[GGA-PBEsol] Hf₂Ge (I4/mcm), beryllium substituting for germanium, on 1 of 8 sublattice sites: N(E) within ~0.4 eV of EF = 0.607 states/eV per atom
[HISS] SnPd₅ (R32), gold substituting for palladium (next to 10 Pd and 2 Sn), on 1 of 20 sublattice sites: N(E) within ~0.4 eV of EF = 0.353 states/eV per atom
[r²SCAN] SnGe (P-4m2), Si substituting for Sn (site 1 of 2), 1 in 16: N(E) within ~0.4 eV of EF = 0.090 states/eV per atom
[MS2] AgW₃ (Pm3̄m), neutral silver-on-tungsten antisite defect, 32-site supercell: N(E) within ~0.4 eV of EF = 0.595 states/eV per atom